amorphous SiO2 with 4.1 OH per nm², reaction C2H3O2* + NH3 → AcOH + NH2* at a full inhibitor layer of acetic acid (bound by AcOH + OH* → C2H3O2* + H2O; 3.4 per nm²), 1.45 nm² cell, gas at 10 Pa / transition-state theory on optB88-vdW//r²SCAN+rVV10 (remark: r2SCAN+rVV10 missed its lab check on layers' densities and losses; a higher saddle may lie on the way; one patch of a glass that a learned potential made; the slab has a lower form) / Arrhenius activation energy for reaction from the adsorbed state (250 °C): 0.82 eV / log10 of the first-order rate constant for reaction of the adsorbed species, in s⁻¹, at 250 °C: 3.1 / decadic logarithm of the reverse reaction rate constant, k in s⁻¹, at 250 °C: 7.3 / log10 of the probability of reaction per gas-surface collision at 250 °C: -7.7
amorphous Si3N4 with 4.3 NH2 and 4.3 NH per 100 Å² of surface, reaction [C4H10O3Si]H* + HfCl4 → [C4H10O3Si]HfCl3* + HCl at a full inhibitor layer of butyltrihydroxysilane (bound by Si(nBu)(OH)3 + NH2* → SiC4H11O3* + NH3; 3.4 per nm²), 1.16 nm² supercell, gas pressure 10 Pa / transition-state theory on rev-vdW-DF2//r²SCAN+rVV10 (remark: not checked against measurements; from a constrained structure, not a true saddle; its edge-sharing tetrahedra may be unusually reactive; one patch of a glass that a learned potential made; the slab has a lower form; the top may be a constrained point on the way into the layer; with estimated vibrations) / Arrhenius activation energy for reaction from the adsorbed state (250 °C): 0.44 eV / log10 of the first-order rate constant for reaction of the adsorbed species, in s⁻¹, at 250 °C: 10.1 / log10 of the probability of reaction per gas-surface collision at 250 °C: -2.9
bare Ru(0001), reaction Hf(NMe2)4 → C8H23HfN4* + H* (by C-H scission; Hf(NMe2)4 = tetrakis(dimethylamido)hafnium) at a full inhibitor layer of benzenethiol (bound by PhSH → C6H5* + S* + ½ H2; 1.9 per nm²), 1.57 nm² cell, gas at 10 Pa / transition-state theory on rev-vdW-DF2//r²SCAN+rVV10 (remark: not checked against measurements; the inhibitors move aside, over an unknown barrier; with estimated vibrations) / Arrhenius activation energy for reaction from the adsorbed state (250 °C): 1.12 eV / log10 of the first-order rate constant for reaction of the adsorbed species, in s⁻¹, at 250 °C: -2.2 / decadic logarithm of the reverse reaction rate constant, k in s⁻¹, at 250 °C: 5.3 / log10 of the probability of reaction per gas-surface collision at 250 °C: -15.2
clean W(110) surface, reaction Mo(cht)(CO)3 → Mo(cht)(CO)3* (between the inhibitors; Mo(cht)(CO)3 = tricarbonyl(cycloheptatriene)molybdenum) at a full inhibitor layer of 3-hexyne (bound by hexyne → C6H9* + ½ H2; 3.4 per nm²), less one molecule per cell,, 1.48 nm² supercell, gas pressure 10 Pa / transition-state theory on r²SCAN+rVV10 (remark: not checked against measurements; from a constrained structure, not a true saddle; the top may be a constrained point on the way into the layer; with estimated vibrations) / Arrhenius activation energy for reaction from the adsorbed state (250 °C): 0.46 eV / log10 of the pre-exponential factor for the reaction from the adsorbed state in s⁻¹ at 250 °C: 13.5 / log10 of the first-order rate constant for reaction of the adsorbed species, in s⁻¹, at 250 °C: 9.0 / decadic logarithm of the reverse reaction rate constant, k in s⁻¹, at 250 °C: -18.1 / log10 of the probability of reaction per gas-surface collision at 250 °C: -3.5